Calculated properties

We ran DFT-r2SCAN on OsSi in Pm-3m and found that its mass per unit volume is 14.33 g/cm3, its E_coh per atom is 6.74 eV atom⁻¹ and its Fermi-level density of states is 0.131 per eV per atom. In experiments on it, the density is 13.98 g/cm³ (CsCl type).
When Cs3CoFeO5 in Pc is calculated with r²SCAN+rVV10, the mass per unit volume is 5.01 g/cm3, the E_compound − E_competing phases is 39 meV atom⁻¹ and the E_coh per atom is 4.26 eV atom⁻¹.
We ran DFT-r2SCAN on Na2Y2SnTe5 in R3m and found that its mass per unit volume is 5.05 g/cm3, its E_compound − E_competing phases is 14 meV atom⁻¹ and its E_coh per atom is 3.81 eV atom⁻¹.
When CoVO(PO4) in C2/c is calculated with r²SCAN+rVV10, the mass per unit volume is 4.22 g/cm3 and the E_coh per atom is 5.72 eV atom⁻¹.